{"compound": "FPbSbZn", "space_group": "No. 129", "method": "SevenNet-0 (machine-learned potential)", "Voigt–Reuss–Hill shear modulus [GPa]": 7.41, "Hill-averaged Young's modulus [GPa]": 21.05, "elastic constant C11 [GPa]": 59.48, "elastic constant C12 [GPa]": 30.12, "elastic constant C13 [GPa]": 39.52, "elastic constant C33 [GPa]": 65.41}
{"compound": "CuLa2OP2", "space_group": "No. 12", "method": "MACE-MPA-0 (machine-learned potential)", "Voigt–Reuss–Hill shear modulus [GPa]": 45.28, "Hill-averaged Young's modulus [GPa]": 116.2, "polycrystalline Poisson's ratio ν (Hill average)": 0.283, "isotropic aggregate VP [km/s]": 5.079, "polycrystalline transverse sound velocity [km/s]": 2.796, "Debye temperature from elastic constants [K]": 341.6}